DFT results

Calculations on ordered Mg₀.₂₅Cd₀.₇₅S in Amm2 (-1.5% uniaxial strain along [001]) with DFT (LDA) yield a strain energy of 0.432 meV per atom and a σ (uniaxial, tension positive) of -0.383 GPa.

With DFT-PBEsol, we obtain for ordered AlP₀.₂₅As₀.₇₅ in Amm2 (+1.8% shear strain between [001] and [010]) a strain energy of 1.192 meV per atom and a shearing stress of 0.958 GPa.

Calculations on Ba₂TiSnO₆ in P4/mmm with MACE-MPA-0 (machine-learned potential) (remark: without LO-TO splitting) yield a maximum zone-center phonon frequency (no LO-TO splitting) of 669 1/cm.

Calculations on HfTaNbC₃ in P3m1 with WC yield a density of states within about 0.2 eV of the Fermi energy of 0.280 states/eV per atom.

With DFT (LDA), we obtain for manganese diboride in P6/mmm (+1.5% biaxial strain in the (0001) plane) a density of states within about 0.4 eV of the Fermi energy of 0.225 states/eV per atom and a maximum site-projected spin moment of 2.460 μB. In experiments on unstrained MnB2 (P6/mmm), the ordered moment is 2.6 μB (for Mn, 77 K).

With HSE06@PBE, we obtain for AlBNP in P6̄m2 (at 4 GPa) a computed direct band gap of 1.166 eV.

With rVV10, we obtain for ordered Sc₀.₅In₀.₂₅Ga₀.₂₅N in Cmmm a computed electronic band gap of 0.32 eV.

Calculations on B1 germanium carbide (+3% biaxial strain in the (001) plane) with DFT-r2SCAN yield a volume per atom of 10.6 Å³/atom.

Calculations on yttrium orthoscandate in P2/m (-1% biaxial strain in the (001) plane) with DFT-PBE yield a conduction-band effective mass of 1.07 m_0.

Calculations on MnCoNi₆ in P4/mmm (-1.6% biaxial strain in the (001) plane) with optB88-vdW yield a N(EF) of 1.238 states/eV per atom, a degree of spin polarisation around EF of -61.08 % and a maximum site-projected spin moment of 3.183 μB.

With RPBE, we obtain for B₃SbP₄ in P4̄m2 a computed electronic band gap of 0.00 eV.

Calculations on SnPBr in P3m1 with PBE+D3(BJ) yield a computed electronic band gap of 0.44 eV.

With PET-MAD-S 1.6 (machine-learned potential), we obtain for Al₂PN in P4̄m2 (at 2 GPa) (remark: without LO-TO splitting) a maximum zone-center phonon frequency (no LO-TO splitting) of 557 1/cm.

Calculations on a two-dimensional (2D) nanosheet of germanium(II) selenide (-2% biaxial strain in its plane) with DFT-PBE (remark: doubtful: the k-points may have missed a band edge, or a crossing of bands) yield an ionisation energy of 4.26 eV.

Calculations on Li₃Ga in Fm3̄m with DFT (LDA) yield a volume per atom of 14.9 Å³/atom.

With MACE-MPA-0 (machine-learned potential), we obtain for Pt₄PdNi₃Si₈ in Pm a lowest zone-center optical phonon frequency (negative if imaginary) of 58.10 1/cm.

Calculations on wurtzite gallium mononitride in P6₃mc with DFT-PBE yield a lowest zone-center optical phonon frequency (negative if imaginary) of 137.4 1/cm, a direction-averaged optical dielectric constant of 6.002 and a directionally averaged long-wavelength refractive index of 2.450. Measurements on it find an electronic permittivity of 5.35 (hexagonal, 298 K) and a refractive index of 2.29 (300 K, infrared).

With DFT-PBEsol, we obtain for Ca2SnSb in Amm2 a volumetric mass density of 4.604 g/cc, a mean NN distance of 3.098 Å, a unit-cell edge length a of 4.222 Å, a unit-cell parameter b of 4.703 Å, a lattice constant c of 11.65 Å and an average of the 9 shortest interatomic distances from the Sn site of 3.229 Å.

Calculations on CoAg2Cu in P2/m (-0.8% biaxial strain in the (010) plane) with DFT-PBEsol (remark: doubtful) yield a mean in-plane stress σ∥ (positive = tensile) of -2.047 GPa.

With DFT-r2SCAN, we obtain for NaH₆TeO₆F in R3 (-2.4% uniaxial strain along [0001]) a conduction-band effective mass of 0.73 m_0.

With DFT-PBEsol, we obtain for zinc blende Sn₀.₅Ge₀.₅ (remark: doubtful: it includes the strain energy of another functional's geometry) an energy difference ΔE with respect to the R3̄m phase of -62.42 meV per atom.

Calculations on ordered Cs₀.₅Rb₀.₅GeBr₃ in P4/mmm with DFT-HSE06 yield a computed direct band gap of 1.265 eV.

With rev-vdW-DF2, we obtain for SnCdO₂ in Cm (-0.5% biaxial strain in the (010) plane) a unit-cell edge length a of 4.726 Å, a unit-cell parameter b of 4.653 Å, a lattice constant c of 11.31 Å, a volumetric mass density of 7.040 g/cc, a mean NN distance of 2.248 Å and a min. Sn–1NN distance of 2.168 Å.

Calculations on HfZrTaNbS8 in P2/m with r²SCAN+rVV10 (remark: doubtful: it includes the strain energy of another functional's geometry) yield an E_form of -1.52 eV per atom.